Calculated properties

| Crystal | Case | Functional | Remark | E − E_polar [meV per 8-atom cell] |
|---|---|---|---|---|
| monolayer NbOCl2 (NbOI2 type) | at +1% biaxial strain, in a form with the cell's two metals shifted opposite ways, on the polar form's lattice | r2SCAN+rVV10 | not checked against measurements | 11.78 |
| monolayer NbOBr2 (NbOI2 type) | at -2% biaxial strain, in a form with no polar shift, on the polar form's lattice | DFT-LDA | not checked against measurements; it has no polar well | 0.0 |